{"formula": "CsGaS2-mC16", "case": "+2.4% (001) biaxial strain", "xc": "PET-OMAD-S (machine-learned potential)", "E_strain [meV per atom]": 2.513, "mean in-plane stress σ∥ (positive = tensile) [GPa]": 0.522}
{"formula": "cubic barium titanate", "sg": "Pm-3m", "case": "biaxially strained by +2.4% in the (001) plane, cell otherwise fixed", "xc": "CHGNet 0.3.0 (machine-learned potential)", "E_strain [meV per atom]": 16.55, "mean in-plane stress σ∥ (positive = tensile) [GPa]": 7.979}